Simulation summary

compound & space group & case & theory & remark & result \\
\hline
copper molybdate-III & - & - & mBEEF & - & maximum spin magnetic moment on a single atom 0.689 μ_B \\
InGaAl3P5 & R3m & - & PBEsol & - & harmonic mean of the directional hole effective masses 0.327 m_e \\
C$_{12}$H$_6$N$_2$O$_2$S$_2$ & No. 14 & under an applied pressure of 4 GPa & rSCAN & doubtful & harmonic mean of the directional hole effective masses 2.573 m_e \\
Rb2K2Pb2SnSi & Amm2 & - & PBEsol & - & volume per atom 40.2 A^3/atom \\
Ni$_5$Ba$_6$O$_{15}$ & No. 155 & - & vdW-DF2 & - & maximum spin magnetic moment on a single atom 1.481 μ_B \\
NiMn$_7$ & No. 47 & under biaxial strain of +4.5% in the (001) plane & PBEsol & doubtful & magnetic moment 0.25 μ_B/atom \\
Mg3Hg2STe4 & R3m & +3% uniaxial strain along [1-100] & SOGGA11-X & - & calculated smallest direct gap 2.802 eV \\
SnAgY & No. 186 & under biaxial strain of +3.6% in the (0001) plane & PBEsol & - & calculated E$_{gap}$ 0.00 eV \\